rhombohedral CoNi2TeO6 [R3] by r2SCAN+U -> computed minimum vertical gap between the valence and conduction bands 2.32 eV, computed E_gap with SO coupling 2.21 eV
triclinic C6H8Na2O11S2 [P-1] by hybrid DFT (HSE06) -> computed minimum vertical gap between the valence and conduction bands 4.46 eV, computed E_gap with SO coupling 4.31 eV
triclinic C20H11ClN2O2 [P-1] by hybrid DFT (HSE06) -> computed minimum vertical gap between the valence and conduction bands 3.51 eV, computed E_gap with SO coupling 3.51 eV
triclinic AuBaS6 [P-1] by hybrid DFT (HSE06) -> computed minimum vertical gap between the valence and conduction bands 0.84 eV, computed E_gap with SO coupling 0.59 eV
orthorhombic Cr2AcYO8 [F222] by hybrid DFT (HSE06) -> computed minimum vertical gap between the valence and conduction bands 2.24 eV, computed E_gap with SO coupling 2.12 eV
triclinic C6H8FeN4O3 [P-1] by hybrid DFT (HSE06) -> computed minimum vertical gap between the valence and conduction bands 3.20 eV, computed E_gap with SO coupling 3.17 eV
orthorhombic ZnCa3O4 [Cmmm] by hybrid DFT (HSE06) -> computed minimum vertical gap between the valence and conduction bands 4.67 eV, computed E_gap with SO coupling 4.67 eV
GdScGe2O7 [C2] by DFT (r2SCAN) -> computed minimum vertical gap between the valence and conduction bands 4.63 eV
orthorhombic BaB2Se6 [Cmce] by hybrid DFT (HSE06) -> computed minimum vertical gap between the valence and conduction bands 2.71 eV, computed E_gap with SO coupling 2.71 eV
triclinic C24H32N10NiO10 [P-1] by hybrid DFT (HSE06) -> computed minimum vertical gap between the valence and conduction bands 3.48 eV
trigonal CdRbSbBr6 [P312] by hybrid DFT (HSE06) -> computed minimum vertical gap between the valence and conduction bands 3.69 eV, computed E_gap with SO coupling 3.39 eV, computed minimum direct band gap with spin-orbit coupling 3.39 eV
Na3VSiO4(BO3) [P21/m] by r2SCAN+U -> computed minimum vertical gap between the valence and conduction bands 1.52 eV
monoclinic Sr2GeO4 [P21/c] by hybrid DFT (HSE06) -> computed minimum vertical gap between the valence and conduction bands 5.52 eV, computed E_gap with SO coupling 5.52 eV
monoclinic BiIr2Ti2Sb [Pm] by DFT (r2SCAN) -> computed minimum vertical gap between the valence and conduction bands 1.05 eV, computed E_gap with SO coupling 0.91 eV
monoclinic VO5As [P21/c] by hybrid DFT (HSE06) -> computed minimum vertical gap between the valence and conduction bands 4.00 eV, computed E_gap with SO coupling 3.99 eV
trigonal WBi2Ba3O9 [P-3c1] by hybrid DFT (HSE06) -> computed minimum vertical gap between the valence and conduction bands 2.76 eV, computed E_gap with SO coupling 1.89 eV, computed minimum direct band gap with spin-orbit coupling 1.89 eV
orthorhombic BeHI [Cmc21] by hybrid DFT (HSE06) -> computed minimum vertical gap between the valence and conduction bands 5.13 eV, computed E_gap with SO coupling 4.71 eV, computed minimum direct band gap with spin-orbit coupling 4.87 eV
hexagonal Mg3Yb4H14 [P-62m] by hybrid DFT (HSE06) -> computed minimum vertical gap between the valence and conduction bands 2.39 eV, computed E_gap with SO coupling 1.84 eV, computed minimum direct band gap with spin-orbit coupling 1.84 eV
MnVO4 [Imma] by hybrid DFT (HSE06) -> computed minimum vertical gap between the valence and conduction bands 3.02 eV
monoclinic Np2LaNa3Se6 [C2/m] by r2SCAN+rVV10 -> computed minimum vertical gap between the valence and conduction bands 1.09 eV, computed E_gap with SO coupling 0.54 eV
monoclinic VTiNaCl6 [C2/c] by hybrid DFT (HSE06) -> computed minimum vertical gap between the valence and conduction bands 2.31 eV
Ba2RhSbO6 [Fm-3m] by hybrid DFT (HSE06) -> computed minimum vertical gap between the valence and conduction bands 1.12 eV, computed E_gap with SO coupling 1.13 eV, computed minimum direct band gap with spin-orbit coupling 1.13 eV
monoclinic PaIn2LiSe4 [P2/m] by hybrid DFT (HSE06) -> computed minimum vertical gap between the valence and conduction bands 1.42 eV, computed E_gap with SO coupling 0.82 eV, computed minimum direct band gap with spin-orbit coupling 1.18 eV
orthorhombic RuLi2NaH5 [Immm] by hybrid DFT (HSE06) -> computed minimum vertical gap between the valence and conduction bands 2.92 eV, computed E_gap with SO coupling 2.30 eV